- PbMgTeO6 (P321): hybrid DFT (HSE06) theoretical minimum direct energy gap 2.16 eV